{"compound": "Ba₂InSn₆", "space_group": "P3̄m1, #164", "method": "DFT (r2SCAN)", "lightness (L*)": 82, "a* value": 0.00, "colour coordinate b*": 1, "chroma (C*ab)": 1}
{"compound": "Hf₃Pd₂Zn₄", "space_group": "C2/m, #12", "method": "DFT (r2SCAN)", "lightness (L*)": 81, "a* value": -2, "colour coordinate b*": 3, "chroma (C*ab)": 4}
{"compound": "ZrNiGa₅", "space_group": "P4/mmm, #123", "method": "DFT (r2SCAN)", "lightness (L*)": 78, "a* value": 3, "colour coordinate b*": 0.00, "chroma (C*ab)": 3}
{"compound": "La6GeSe3S2", "space_group": "C2/m", "method": "r²SCAN+rVV10", "lightness (L*)": 56, "a* value": 2, "colour coordinate b*": 3, "chroma (C*ab)": 4}
{"compound": "Ti₆ZnGa₂", "space_group": "C2/m, #12", "method": "DFT (r2SCAN)", "lightness (L*)": 80, "a* value": -2, "colour coordinate b*": 2, "chroma (C*ab)": 3}
{"compound": "TaRh₂Zn", "space_group": "Fm3̄m, #225", "method": "DFT (r2SCAN)", "lightness (L*)": 70, "a* value": 10, "colour coordinate b*": -8, "chroma (C*ab)": 12}
{"compound": "PbSn₃Se₄", "space_group": "Cmmm, #65", "method": "r²SCAN+rVV10", "lightness (L*)": 83, "a* value": -2, "colour coordinate b*": -2, "chroma (C*ab)": 2}
{"compound": "AuGaAl", "space_group": "P4/nmm, #129", "method": "DFT (r2SCAN)", "lightness (L*)": 75, "a* value": 10, "colour coordinate b*": -7, "chroma (C*ab)": 12}
{"compound": "Sc2NiAl3", "space_group": "P63/mmc", "method": "DFT (r2SCAN)", "lightness (L*)": 79, "a* value": -2, "colour coordinate b*": 5, "chroma (C*ab)": 5}
{"compound": "Sc₂NiCu₆", "space_group": "C2/m, #12", "method": "DFT (r2SCAN)", "lightness (L*)": 78, "a* value": 2, "colour coordinate b*": 3, "chroma (C*ab)": 3}
{"compound": "La₂PtCu₃As₄", "space_group": "P4̄m2, #115", "method": "DFT (r2SCAN)", "lightness (L*)": 77, "a* value": 0.00, "colour coordinate b*": 1, "chroma (C*ab)": 1}
{"compound": "K2Hg7", "space_group": "P-3m1", "method": "DFT (r2SCAN)", "lightness (L*)": 72, "a* value": 0.00, "colour coordinate b*": -6, "chroma (C*ab)": 6}
{"compound": "GdURu₂", "space_group": "P4/mmm, #123", "method": "DFT (r2SCAN)", "lightness (L*)": 78, "a* value": 3, "colour coordinate b*": -2, "chroma (C*ab)": 4}
{"compound": "SrCaCd₂Pb₂", "space_group": "P3m1, #156", "method": "DFT (r2SCAN)", "lightness (L*)": 85, "a* value": -1, "colour coordinate b*": 1, "chroma (C*ab)": 2}
{"compound": "MnPdPt2", "space_group": "P4/mmm", "method": "DFT (r2SCAN)", "lightness (L*)": 81, "a* value": 0.00, "colour coordinate b*": -3, "chroma (C*ab)": 3}
{"compound": "Zr₆MoZn", "space_group": "I4/mmm, #139", "method": "DFT (r2SCAN)", "lightness (L*)": 81, "a* value": 1, "colour coordinate b*": 4, "chroma (C*ab)": 4}